Computed values

With r²SCAN, we obtain for tetragonal Ir4LaCaSi4 (P4/mmm) a mean Ca Bader volume of 12.5 Å3, a mean La Bader volume of 19.8 Å3, a mean Ir Bader volume of 22.1 Å3 and a mean Si Bader volume of 12.8 Å3.
With r²SCAN, we obtain for CaTeO3 (P21) a mean Ca Bader volume of 12.1 Å3, a mean Te Bader volume of 24.1 Å3 and a mean O Bader volume of 16.6 Å3.
Calculations on SrPtGeO6 (P-31c) with r²SCAN yield a mean Sr Bader volume of 17.7 Å3, a mean Pt Bader volume of 11.6 Å3, a mean Ge Bader volume of 6.1 Å3 and a mean O Bader volume of 14.4 Å3.
Calculations on tetragonal Al2Zn6Ba (P4/mmm) with r²SCAN yield a mean Ba Bader volume of 26.1 Å3, a mean Zn Bader volume of 18.0 Å3 and a mean Al Bader volume of 17.5 Å3.
With r²SCAN, we obtain for orthorhombic Al9Cu4Y11 (Cmmm) a mean Y Bader volume of 17.2 Å3, a mean Cu Bader volume of 22.5 Å3 and a mean Al Bader volume of 27.8 Å3.
With r²SCAN, we obtain for YCu5 (F-43m) a mean Y Bader volume of 14.0 Å3 and a mean Cu Bader volume of 14.2 Å3.
With r2SCAN+rVV10, we obtain for monoclinic Tl2RbCsBr4 (P2/m) a mean Cs Bader volume of 39.1 Å3, a mean Rb Bader volume of 30.1 Å3, a mean Tl Bader volume of 34.2 Å3 and a mean Br Bader volume of 44.0 Å3.
With r²SCAN, we obtain for monoclinic Ca4GdO(BO3)3 (calcium gadolinium oxoborate) (Cm) a mean Ca Bader volume of 11.8 Å3, a mean Gd Bader volume of 14.9 Å3, a mean B Bader volume of 1.6 Å3 and a mean O Bader volume of 15.8 Å3.
With r2SCAN+U+rVV10, we obtain for K2NiBr6 (Fm-3m) a mean K Bader volume of 21.2 Å3, a mean Ni Bader volume of 9.9 Å3 and a mean Br Bader volume of 33.0 Å3.
With r²SCAN, we obtain for monoclinic Sn3ZnPt2Ca2 (Cm) a mean Ca Bader volume of 14.0 Å3, a mean Pt Bader volume of 26.8 Å3, a mean Zn Bader volume of 17.3 Å3 and a mean Sn Bader volume of 25.1 Å3.
With r²SCAN, we obtain for TiV4Mn (C2/m) a mean Ti Bader volume of 11.2 Å3, a mean V Bader volume of 13.9 Å3 and a mean Mn Bader volume of 16.6 Å3.
With r²SCAN, we obtain for orthorhombic Al2Au3La (Cmcm) a mean La Bader volume of 23.4 Å3, a mean Au Bader volume of 28.3 Å3 and a mean Al Bader volume of 7.3 Å3.